First-principles data

formula	space group	system	theory	result
WC	P-6m2	free-standing 1.21 nm diameter [2-1-10] nanowire, 32 atoms per repeat, as W16C16	r2SCAN	broken-bond fraction of the ideal bulk-truncated structure (bulk bonds ≤ 2.64 Å) 18 %; proportion of under-coordinated atoms in the unrelaxed, as-cut geometry 53 %
gold	Fm3̄m, cubic	freestanding nanowire (growth direction [111], diameter 0.47 nm), 7 atoms per repeat	r2SCAN	broken-bond fraction of the ideal bulk-truncated structure (bulk bonds ≤ 3.5 Å) 57 %; proportion of under-coordinated atoms in the unrelaxed, as-cut geometry 100 %
IrAl	Pm3̄m, cubic	freestanding nanowire (growth direction [100], diameter 1.85 nm), 60 atoms per repeat, as Al30Ir30	r2SCAN	broken-bond fraction of the ideal bulk-truncated structure (bulk bonds ≤ 3.11 Å) 14 %; proportion of under-coordinated atoms in the unrelaxed, as-cut geometry 47 %
iridium	Fm3̄m, cubic	freestanding nanowire (growth direction [100], diameter 0.65 nm), 9 atoms per repeat	r2SCAN	broken-bond fraction of the ideal bulk-truncated structure (bulk bonds ≤ 3.27 Å) 41 %; proportion of under-coordinated atoms in the unrelaxed, as-cut geometry 89 %